First-principles data

trigonal Co2Ir in P3m1 was studied in PBEsol, where its density of states within about 0.4 eV of the Fermi level equals 1.155 states/eV per atom and its largest spin moment on one atom equals 1.760 μB.
monoclinic Ti5TlSe8 in C2/m (at 2 GPa) was studied in LDA, where its density of states within about 0.4 eV of the Fermi level equals 0.629 states/eV per atom.
Within r2SCAN+rVV10, L12 PdFe3 in Pm-3m (spins ferromagnetic) is found to have a density of states within about 0.4 eV of the Fermi level of 0.896 states/eV per atom, a spin polarisation near the Fermi level of -73.51 % and a largest spin moment on one atom of 3.030 μB.
hexagonal W3NbS8 in P-6m2 (-1% biaxial strain in the (0001) plane) was studied in GFN1-xTB (tight binding), where its density of states within about 0.4 eV of the Fermi level equals 0.259 states/eV per atom, its energy relative to the unstrained cell equals 2.188 meV/atom and its mean in-plane stress, positive in tension equals -2.215 GPa.
Within optB88-vdW, trigonal Sn6C5Ge in P3m1 (remark: doubtful) is found to have a density of states within about 0.4 eV of the Fermi level of 0.140 states/eV per atom.
Within PBE, trigonal Pd2Te2SeS in P3m1 (P3m1 order with 25% unlike pairs) is found to have a density of states within about 0.4 eV of the Fermi level of 0.462 states/eV per atom.
Within r2SCAN, orthorhombic NbTa3C4 in Cmmm is found to have a density of states within about 0.4 eV of the Fermi level of 0.302 states/eV per atom.
Within PBE, TaSi5C5Sn in Cm is found to have a density of states within about 0.4 eV of the Fermi level of 0.179 states/eV per atom.
Within PBEsol, monoclinic HfSi2Ge3 in Cm is found to have a density of states within about 0.4 eV of the Fermi level of 0.314 states/eV per atom.
Within revPBE, orthorhombic Ru3TiO8 in Immm (+0.8% biaxial strain in the (001) plane) is found to have a density of states within about 0.4 eV of the Fermi level of 0.678 states/eV per atom.
Pt2GeSi in Pmc21 (+1.5% uniaxial strain along [010], other dimensions held) was studied in LDA, where its density of states within about 0.4 eV of the Fermi level equals 0.264 states/eV per atom, its energy relative to the unstrained cell equals 2.333 meV/atom and its uniaxial stress, positive in tension equals 3.963 GPa.
monoclinic CrTiMo2N4 in P2/m was studied in PBEsol, where its density of states within about 0.4 eV of the Fermi level equals 0.548 states/eV per atom and its largest spin moment on one atom equals 2.534 μB.
monoclinic Ta2Sr3S7 in C2/m (at 1 GPa) was studied in PBEsol (remark: doubtful), where its density of states within about 0.4 eV of the Fermi level equals 0.241 states/eV per atom.
Within rVV10, rhombohedral B4Ge in R-3m is found to have a density of states within about 0.4 eV of the Fermi level of 0.047 states/eV per atom.
Within r2SCAN, trigonal CoIrRu in P3m1 is found to have a density of states within about 0.4 eV of the Fermi level of 1.042 states/eV per atom and a largest spin moment on one atom of 1.874 μB.
hexagonal AlTi3HfN3 in P-6m2 was studied in PBE, where its density of states within about 0.4 eV of the Fermi level equals 0.293 states/eV per atom.
W3NbS4Se4 in P-6m2 was studied in PBE (remark: doubtful), where its density of states within about 0.4 eV of the Fermi level equals 0.227 states/eV per atom.
Within PBE+D3, trigonal Bi2Se in P-3m1 (+3.6% uniaxial strain along [11-20], other dimensions held) (remark: doubtful) is found to have a density of states within about 0.4 eV of the Fermi level of 0.520 states/eV per atom and an energy relative to the unstrained cell of 7.438 meV/atom.
Within PBE+D3(BJ), Sn4S5Se3 in P3m1 is found to have a density of states within about 0.4 eV of the Fermi level of 0.394 states/eV per atom.
Within r2SCAN, InSb in Immm is found to have a density of states within about 0.4 eV of the Fermi level of 0.370 states/eV per atom and an energy relative to the wurtzite structure of 195.9 meV/atom.
Within MS2, hexagonal Co6ZrGe3Si3 in P-6m2 is found to have a density of states within about 0.4 eV of the Fermi level of 0.477 states/eV per atom.
monoclinic Sn5Si6 in C2/c (at 8 GPa) was studied in TPSS, where its density of states within about 0.4 eV of the Fermi level equals 0.437 states/eV per atom.
trigonal TaW3S4Se4 in P3m1 (+1.6% biaxial strain in the (0001) plane, other dimensions held) was studied in PBE+D3(BJ), where its density of states within about 0.4 eV of the Fermi level equals 0.193 states/eV per atom, its energy relative to the unstrained cell equals 7.331 meV/atom and its mean in-plane stress, positive in tension equals 3.919 GPa.
Within r2SCAN, ZrTi3Si4 in Cmc21 (+3% biaxial strain in the (100) plane) is found to have a density of states within about 0.4 eV of the Fermi level of 0.396 states/eV per atom, an energy relative to the unstrained cell of 22.82 meV/atom and a mean in-plane stress, positive in tension of 7.496 GPa.